Task: estimate the r2SCAN+rVV10 result for an O atom (in C4H13N2O3Si; bonded to 2 O) of the adsorbed product of the step O-SiH(NMe2)2* + O3 → O-Si(NMe2)2(OOOH)* (earlier: SiH(NMe2)3 binds at O-H and loses NMe2 as HNMe2) on α-cristobalite SiO2(101) surface with 4.9 single silanol groups per nm² (surface coverage 0.61 nm⁻²) (remark: the product may have lower forms).
Answer: O-O bond length (min) 1.41 Å, largest bond length d(O–O) 1.47 Å and Δz above the uppermost heavy atom of the adsorbate-free surface 2.3 Å